Computed values

1. potassium thiobenzoate [C2/c]: r2SCAN+rVV10 out-of-plane distance between a layer's outermost nuclei 14.50 Å, bulk interlayer spacing 15.25 Å, distance of closest approach between atoms of different layers 2.26 Å